DFT results

According to r2SCAN+rVV10, a surface Si atom (bonded to Cl and 2 Si, and to C of the adsorbate; 1.8 Å below the adsorbate-free surface's top heavy atom) beside reacted EtCOOH (inserted into a surface Si-Si bond) on Cl-terminated Si(100)-(2×1) (one Cl per dimer atom) (surface concentration Γ = 0.85 nm⁻²) (remark: other products may be lower) has a bond length Si-Cl of 2.05 Å, a shortest bond length Si-Si of 2.32 Å, a longest bond length Si-Si of 2.38 Å and a bond length Si-C (to the adsorbate) of 1.91 Å.